Calculated properties

B1 Ga1 Li2 O4 in I-4, #82 | DFT-r2SCAN | effective mass of electrons: 0.54 m₀
Al2 Ga1 N3 in Imm2, #44, pressurized to 12 GPa | DFT-PBEsol | lowest zone-center optical phonon frequency (negative if imaginary): 209.8 cm-1 | orientation-averaged phonon thermal conductivity at 300 K: 137.5 W/(m K) | average lattice thermal conductivity of the isotopically pure crystal at 300 K: 145.7 W/(m K)
gallium vanadate in I-4, #82, pressurized to 2 GPa | DFT-r2SCAN (remark: doubtful: two programs disagree under PBEsol) | volume per atom: 16 A^3/atom
Cs2Na2OAt2 in I4/mmm | SG4 | bulk modulus B: 10 GPa
yttrium oxyselenide in P-3m1, #164, under biaxial strain of +1.2% in the (0001) plane | DFT (LDA) | volume per atom: 17 A^3/atom
K2MnCl4Br2 in I4/mmm | AM05+U+SOC | magnetic moment: 0.3 μ_B/atom
rhombohedral BTO, -2.4% strain along the [1-100] axis, no transverse cell relaxation | DFT-r2SCAN | energy relative to the unstrained structure: 7.257 meV per atom | uniaxial stress σ (positive in tension): -7.215 GPa
tin monoselenide in Fmm2, #42, pressurized to 1 GPa | rVV10 | lattice constant a: 6.068 Å | b-axis lattice constant: 12.62 Å | unit cell dimension c: 6.068 Å | crystallographic density Dx: 5.652 g/cm³ | mean nearest-neighbour distance: 2.774 Å | min. Se–1NN distance: 2.774 Å; vs experiment: SnSe (orthorhombic distorted rock salt, Pnma) at ambient pressure: density = 6.18 g/cm³ (300 K)
Ga4NP2As in I-42m | GFN1-xTB (tight binding) (remark: without LO-TO splitting) | top zone-centre optical mode: 358 cm-1
Cd1 Se1 Sn1 Te1 in R-3m, #166 | DFT-HSE06 | calculated band-gap energy: 0.0 eV
HfPt2Se6 in R-3 | rVV10 | lowest zone-center optical phonon frequency (negative if imaginary): -48.83 cm-1
ZnGa2Te4 in P-42m, on the lattice of ZnAl2Te4 | DFT-PBEsol (remark: doubtful) | static dielectric constant ε0: 14
Zr2CuGe in P4/mmm, on the lattice of Ti2CuGe | MACE-MPA-0 (machine-learned potential) (remark: without LO-TO splitting) | top zone-centre optical mode: 323 cm-1
NiSi2 in Fm-3m, +1.2% biaxial strain in the (111) plane | DFT-r2SCAN (remark: without LO-TO splitting) | top zone-centre optical mode: 334 cm-1
Ca1 Co1 La2 Ni1 in Pm, #6 | DFT (LDA) (remark: doubtful: it includes the strain energy of another functional's geometry) | ΔE_mix vs. Cmmm CaLa2Ni2 and Cmmm CaLa2Co2: -2.633 meV per atom
Bi1 S1 Sb3 Se1 Te4 in Cm, #8 | DFT (LDA) (remark: doubtful: it includes the strain energy of another functional's geometry) | ΔHf: -0.2 eV/atom